We ran MACE-MPA-0+D3(BJ) (machine-learned potential) on Sn3S4Se2 (space group P3m1) and found that its bulk modulus K is 35 GPa. We ran rVV10 on TiSnSe4 (space group P-3m1) and found that its bulk modulus K is 36 GPa. We ran MACE-MPA-0 (machine-learned potential) on TiRu5Si4 (space group P4/mmm) and found that its bulk modulus K is 284 GPa. We ran r²SCAN on Nb8TaW3 (space group C2/m) and found that its bulk modulus K is 204 GPa. When GaAl4P2As3 (space group I-4m2) is calculated with LDA, the bulk modulus K is 80 GPa. We ran HSE06 on Sc3Li2Zn (space group P4/mmm) and found that its bulk modulus K is 46 GPa. When Ti4WRu3 (space group P4/mmm) is calculated with PBEsol, the bulk modulus K is 226 GPa. When LaY3Sb2Se2 (space group Pm) is calculated with PBEsol, the bulk modulus K is 72 GPa. We ran MACE-MPA-0 (machine-learned potential) on MoNi2P2 (space group P-3m1) and found that its bulk modulus K is 168 GPa. We ran PET-OMAD-S (machine-learned potential) on AlB3P3As (space group Pm) and found that its bulk modulus K is 125 GPa. When NbRu3Si4 (space group R3) is calculated with SevenNet-l3i5 (machine-learned potential), the bulk modulus K is 155 GPa. We ran PBEsol on Ti2CAs (space group R3m) and found that its bulk modulus K is 177 GPa. When SrSn2Br5Cl (space group Cm) is calculated with PET-OMAD-S (machine-learned potential), the bulk modulus K is 17 GPa. We ran PBEsol on calcite (calcium carbonate) and found that its bulk modulus K is 81 GPa. In experiments on it, the bulk modulus is 74.8 GPa (calcite, isotropic polycrystalline average). We ran PBEsol on ZrRh2Cu (space group Fm-3m) and found that its bulk modulus K is 198 GPa. We ran SevenNet-0 (machine-learned potential) on Zr2GaC (space group P6_3/mmc) and found that its bulk modulus K is 120 GPa. We ran LDA on SrSnSe2 (space group R-3m) and found that its bulk modulus K is 54 GPa. We ran LDA on Na3AuO (space group Pm-3m) and found that its bulk modulus K is 41 GPa. We ran PBEsol on Sr2CaPt3Si6 (space group C2/m) and found that its bulk modulus K is 88 GPa. We ran PET-OMat-S (machine-learned potential) on NbV5Sn2 (space group P-4m2) and found that its bulk modulus K is 142 GPa. When CrNi5 (space group Cmmm) is calculated with MACE-MPA-0 (machine-learned potential), the bulk modulus K is 208 GPa. When La2Zn2I (space group P-6m2) is calculated with MACE-MPA-0 (machine-learned potential), the bulk modulus K is 41 GPa. We ran HSE06 on YScCu2Ga2 (space group P-3m1) and found that its bulk modulus K is 90 GPa. When Cu4MnSe4 (space group I-42m) is calculated with PBEsol, the bulk modulus K is 75 GPa.